Simulation summary

compound, system, functional, remark, result
OH-terminated α-cristobalite SiO2(101) with 4.9 single Si-OH groups per nm², "band of the Si-O stretch of OH bonded to Si (mixed with the bend of OH bonded to Si; motion of the slab's own bonds; 8 modes per cell) at the reacting site before the step In-O-H* + HfCl4 → In-O-HfCl3* + HCl (earlier: InMe3 binds at O-H and loses Me as CH4, then H2O replaces the grafted group's Me with OH, releasing CH4 (twice)), 1.6 nm² surface cell", r2SCAN+rVV10, such values missed their lab check in r2SCAN+rVV10, harmonic wavenumber of the band's lowest mode 898 cm-1; harmonic wavenumber of the band's highest mode 988 cm-1; harmonic wavenumber (as seen by a field normal to the surface) 937 cm-1; harmonic wavenumber (as seen by a field parallel to the surface) 942 cm-1
a-GeS2, "reaction S-S + CH3OH → S-OCH3 + H-S of one molecule with one S-S bond, lowest among the bonds of this kind examined", r2SCAN on r2SCAN+rVV10 geometries, "barely checked against measurements; a learned potential made the glass; probably about 0.2 eV too low, to judge by coupled cluster on molecules; a higher saddle may lie on the way", transition-state energy (relative to the free gas and the empty glass) 2.49 eV
a-InGaO (In:Ga = 1:2), "Ga atom (bonded to 5 O; 3.53 Å from the defect) at interstitial H (charge +1; as a hydroxyl; nearest metals Ga at 2.4 Å, In at 2.6 Å, Ga at 3.1 Å, Ga at 3.2 Å and In at 3.2 Å)", HSE06 on r2SCAN geometries, such values missed their lab check; a learned potential made the glass; includes a lasting rearrangement of the glass, quadrupole coupling C_Q of ⁷¹Ga -11.1 MHz
magnesium aluminum oxide spinel, vanadium at the magnesium position, G0W0@r2SCAN + r2SCAN relaxation energies, less sure for a partly filled d or f shell; an unsure finite-size correction; the host's gap may be too narrow; not converged with the cell's size; not checked against measurements, transition level above valence band (+3/+2) 2.22 eV
amorphous Ga-Zn oxide (Ga:Zn = 1:2), "O atom (bonded to 1 Ga and 2 Zn; to 2 Ga and 1 Zn without the defect; 3.71 Å from the defect) at interstitial H (charge -1; as a hydroxyl; nearest metals Zn at 2.3 Å, Zn at 2.4 Å, Zn at 2.4 Å, Zn at 2.7 Å and Ga at 2.9 Å)", LAK on r2SCAN geometries, "such values missed their lab check; a learned potential made the glass; it may ionize in a larger cell; metals trap two of the electrons, and in HSE06 such forms are almost never as stable as charge +1; includes a lasting rearrangement of the glass", quadrupole coupling C_Q of ¹⁷O 4.47 MHz
"aqueous conversion of [Fe(C2H4NO2)(OH)(H2O)3] (octahedral, quintet, ligand bound by 1 amine N and 1 carboxyl O) to [Fe(C2H4NO2)(OH)(H2O)2] (trigonal bipyramidal, quintet, ligand bound by 1 amine N and 1 carboxyl O)", "balanced by liquid water; ligand, in any protonation state: glycinate", ωB97M-V/SMD//B3LYP-D4 with no outer waters, not checked against measurements, standard Gibbs energy change at 25 °C -2.2 kJ/mol
AlHF2 surface species on a Ni2Al3(10-11) slab with aluminum termination, -, rev-vdW-DF2, -, shortest bond from adsorbate Al to surface Al 2.54 Å; shortest bond from adsorbate F to surface Al 1.88 Å; Al-F bond length within the adsorbate 1.87 Å; Al-H bond length within the adsorbate 1.59 Å
aqueous deprotonation with ligand loss [Fe(C2H7O7P2)(H2O)5]⁺ → [Fe(C2H6O7P2)(H2O)4] + H2O + H⁺, "ligand, in any protonation state: 1-hydroxyethane-1,1-diphosphonate", ωB97M-V/SMD//B3LYP-D4 with 12 explicit outer waters, this method missed its lab check; the method's mean absolute error on like measurements is 1.6 log units, pKa at 25 °C 0.4; standard Gibbs energy of reaction at 25 °C 2.2 kJ/mol